Simulation summary

compound & symmetry & case & functional & remark & result \\
\hline
CaCu5-type LaCu$_5$ & - & orientation-averaged, single crystal, diffuse surface scattering (p = 0) & PBEsol + a Boltzmann size-effect model & not checked against measurements; its bulk resistivity comes from a calculation that missed its lab check; the phonons aren't converged & ρ$_{film}$ (5 nm, 295 K) 37.7 μΩ·cm; ρ$_{film}$ (10 nm, 295 K) 31.4 μΩ·cm; ρ$_{film}$ (20 nm, 295 K) 28.2 μΩ·cm; ρ$_{film}$ (50 nm, 295 K) 26.4 μΩ·cm \\
L12 Mg3In & Pm-3m & averaged over orientations, single crystal with fully diffuse surfaces & RPBE + a Boltzmann size-effect model & not checked against measurements; its bulk resistivity comes from a calculation that missed its lab check & ρ$_{film}$ (5 nm, 295 K) 14.6 μΩ·cm; ρ$_{film}$ (10 nm, 295 K) 10.6 μΩ·cm; ρ$_{film}$ (20 nm, 295 K) 8.40 μΩ·cm; ρ$_{film}$ (50 nm, 295 K) 7.05 μΩ·cm \\
cubic Laves phase Al$_2$Lu & Fd$\bar{3}$m, cubic & orientation-averaged, single crystal, diffuse surface scattering (p = 0) & r2SCAN + a Boltzmann size-effect model & not checked against measurements; its bulk resistivity comes from a calculation that missed its lab check & ρ$_{film}$ (5 nm, 295 K) 35.0 μΩ·cm; ρ$_{film}$ (10 nm, 295 K) 27.8 μΩ·cm; ρ$_{film}$ (20 nm, 295 K) 24.0 μΩ·cm; ρ$_{film}$ (50 nm, 295 K) 21.8 μΩ·cm \\
Ti$_2$InC MAX phase & - & orientation-averaged, single crystal, diffuse surface scattering (p = 0) & PBEsol + a Boltzmann size-effect model & not checked against measurements; its bulk resistivity comes from a calculation that missed its lab check & ρ$_{film}$ (5 nm, 295 K) 53.6 μΩ·cm; ρ$_{film}$ (10 nm, 295 K) 37.1 μΩ·cm; ρ$_{film}$ (20 nm, 295 K) 28.0 μΩ·cm; ρ$_{film}$ (50 nm, 295 K) 22.3 μΩ·cm \\
cubic MgIn$_3$ & Pm$\bar{3}$m, cubic & single-crystalline, (110) top surface, I ∥ [001], specularity parameter p = 0 at all surfaces & r2SCAN + a Boltzmann size-effect model & not checked against measurements; its bulk resistivity comes from a calculation that missed its lab check & ρ$_{film}$ (5 nm, 295 K) 17.9 μΩ·cm; ρ$_{film}$ (10 nm, 295 K) 13.1 μΩ·cm; ρ$_{film}$ (20 nm, 295 K) 10.4 μΩ·cm \\
trigonal NiCuSb$_2$ & P$\bar{3}$m1, trigonal & (11$\bar{2}$0) surface orientation, in-plane transport direction orthogonal to [0001], no grain boundaries, purely diffuse surface scattering & r2SCAN + a Boltzmann size-effect model & not checked against measurements; its bulk resistivity comes from a calculation that missed its lab check & ρ$_{film}$ (5 nm, 295 K) 19.6 μΩ·cm; ρ$_{film}$ (10 nm, 295 K) 13.9 μΩ·cm; ρ$_{film}$ (20 nm, 295 K) 10.8 μΩ·cm \\
rock-salt LuS & - & (001) surface orientation, in-plane transport direction orthogonal to [110], no grain boundaries, purely diffuse surface scattering & r2SCAN + a Boltzmann size-effect model & not checked against measurements; its bulk resistivity comes from a calculation that missed its lab check; the phonons aren't converged & ρ$_{film}$ (5 nm, 295 K) 32.2 μΩ·cm; ρ$_{film}$ (10 nm, 295 K) 29.1 μΩ·cm; ρ$_{film}$ (20 nm, 295 K) 27.6 μΩ·cm \\
Ta & Im-3m & (111) top surface, current along [10-1], single crystal with fully diffuse surfaces & r2SCAN + a Boltzmann size-effect model & - & ρ$_{film}$ (5 nm, 295 K) 17.9 μΩ·cm; ρ$_{film}$ (10 nm, 295 K) 15.8 μΩ·cm; ρ$_{film}$ (20 nm, 295 K) 14.8 μΩ·cm \\